Simulation summary

tellurantimony (Sb2Te3), element: Sb | r2SCAN | average Sb 3d5/2 screening shift 0.24 eV